Task: estimate the PBEsol with a finer k-mesh on r2SCAN+rVV10 geometries result for a shorted metal-ferroelectric-metal structure of Pca2_1 Hf0.5Zr0.5O2(001) with W(110) as top and bottom electrodes (8 cation planes thick, ordered alloy, bcc W strained to fit the film, abrupt single-domain model, polarization counted from cubic fluorite, with Zr in place of all the outermost cations at its top interface, at the top electrode) (remark: the same calculation in r2SCAN+rVV10 missed its lab check; includes any change in the interface's bonding).
Answer: change in electron barrier height on polarisation reversal (pointing away from the electrode minus towards it) -0.46 eV

Task: estimate the PBEsol on r2SCAN+rVV10 geometries result for a shorted capacitor of polar (Pca21) Hf0.5Zr0.5O2 (001) between Mo(110) electrodes (8 cation planes thick, ordered alloy, bcc Mo strained to fit the film, abrupt single-domain model, polarization counted from cubic fluorite, with 1/2 O removed and 1/2 N added for each outermost cation at its top interface, at the top electrode) (remark: the same calculation in r2SCAN+rVV10 missed its lab check; includes any change in the interface's bonding).
Answer: change in electron barrier height on polarisation reversal (pointing away from the electrode minus towards it) 0.01 eV

Task: estimate the PBEsol on r2SCAN+rVV10 geometries result for a shorted metal-ferroelectric-metal structure of Pca2_1 ZrO2(111) with Ru(0001) as top and bottom electrodes (6 cation planes thick, hcp Ru strained to fit the film, abrupt single-domain model, polarization counted from cubic fluorite, with 1/2 O added and 1/2 H added for each outermost cation at its top interface, at the bottom electrode) (remark: the same calculation in r2SCAN+rVV10 missed its lab check; includes any change in the interface's bonding).
Answer: change in electron barrier height on polarisation reversal (pointing away from the electrode minus towards it) -0.18 eV

Task: estimate the TASK on r2SCAN+rVV10 geometries result for a RuAl(110)/Pca2_1-Hf0.5Zr0.5O2(001)/RuAl(110) heterostructure under short-circuit boundary conditions (8 cation planes in the ordered alloy film, lattice mismatch taken up by straining the CsCl-type RuAl, sharp-interface monodomain model, polarization relative to the cubic fluorite parent) (remark: the same calculation in r2SCAN+rVV10 missed its lab check; includes any change in the interface's bonding).
Answer: change in electron barrier height on polarisation reversal (pointing away from the electrode minus towards it) -0.04 eV